Calculated properties

crystal  system  functional  remark  transition level above valence band of amorphous SiO2 (-1/-2) [eV]  transition level below conduction band of amorphous SiO2 (-1/-2) [eV]
C on Si's site near the interface of SiO2 on the polar faces of 4H-SiC  1.4 Å into the 4H-SiC from interface 2, the C face, (000-1), of 4H-SiC against SiO2, at a site bonded to 4 C  HSE06 hybrid DFT  one site in one model; one charge is only metastable; includes a wider rearrangement of the stack; this method missed its lab check  5.69  1.78